DFT results

crystal & case & method & remark & G$_{rel}$ of the reactant complex (RC) at 25 °C, with the infinitely separated reactants set to zero [kJ mol⁻¹] & Gibbs free energy change for forming the intermediate adduct from the separated reactants at 25 °C [kJ mol⁻¹] \\
\hline
Si–C bond cleavage by aqueous F⁻ in the low-k organosilicate cluster model SiF$_3$-CH$_3$ & no further explicit waters, etchant at 1 mol/L, associative path & ωB97M-V/SMD//B3LYP-D4 & this method missed its lab check; with so few waters the separated reactants lie too high, so the etchant seems too reactive & 15.8 & -83.9 \\